ordered Hg0.75Zn0.25S0.5Se0.5 [Cmm2, #35] was studied in mBEEF, where its atomic volume equals 26.2 Å3/atom. TiTaFeRh [F-43m, #216] was studied in r2SCAN, where its atomic volume equals 14.8 Å3/atom. Within HISS, Rh7Ni2 [P-31m, #162] (remark: doubtful) is found to have an atomic volume of 13.9 Å3/atom. Within r2SCAN, Nb2WMo4 [Fmm2] is found to have an atomic volume of 16.3 Å3/atom.